According to DFT-PBEsol, a neutral O interstitial in Cr2Se3 (space group R-3) (30-atom cell) has a maximum change in position of a host atom of 0.739 angstrom. According to DFT-PBE, the B<sub>i</sub><sup>×</sup> defect in trigonal Nb<sub>8</sub>CN<sub>7</sub> (space group #164) (32-atom simulation cell) has a maximum change in position of a host atom of 0.398 angstrom. According to DFT-PBEsol, the Li<sub>i</sub><sup>×</sup> defect in tetragonal YPaO<sub>4</sub> (space group #141) (24-atom simulation cell) has a maximum change in position of a host atom of 0.135 angstrom. According to DFT-r2SCAN, a neutral O vacancy (4-fold site) in LiGaSiO4 (space group C2/m) (28-atom cell) has a maximum change in position of a host atom of 0.279 angstrom. At the DFT-PBEsol level, the Si<sub>i</sub><sup>×</sup> defect in rhombohedral HfSiC<sub>2</sub> (space group #160) (28-atom simulation cell) shows a maximum change in position of a host atom of 0.230 angstrom. At the DFT-PBEsol level, a neutral Cd interstitial in ZnCdIn4O8 (space group F-43m) (28-atom cell) shows a maximum change in position of a host atom of 1.673 angstrom. According to DFT-PBE, the N<sub>i</sub><sup>×</sup> defect in trigonal Ga<sub>2</sub>AlN<sub>3</sub> (space group #156) (36-atom simulation cell) has a maximum change in position of a host atom of 0.605 angstrom. At the DFT (LDA) level, the H<sub>i</sub><sup>×</sup> defect in monoclinic MgCd<sub>4</sub>ZnSe<sub>6</sub> (space group #6) (24-atom simulation cell) shows a maximum change in position of a host atom of 0.484 angstrom. At the DFT-PBE level, the O<sub>i</sub><sup>×</sup> defect in rock-salt NaCl (32-atom simulation cell) shows a maximum change in position of a host atom of 0.643 angstrom. At the rev-vdW-DF2 level, a neutral O interstitial defect in trigonal HfMoSe3Te (space group P3m1, trigonal) (calculated in a cell of 24 atoms) shows a maximum change in position of a host atom of 0.484 angstrom. At the DFT-PBEsol level, the H<sub>i</sub><sup>×</sup> defect in trigonal In<sub>2</sub>AlSb<sub>2</sub>As (space group #156) (24-atom simulation cell) shows a maximum change in position of a host atom of 0.552 angstrom. According to DFT-r2SCAN, a neutral Ge interstitial in Ge3Si5 (space group Amm2) (32-atom cell) has a maximum change in position of a host atom of 0.139 angstrom.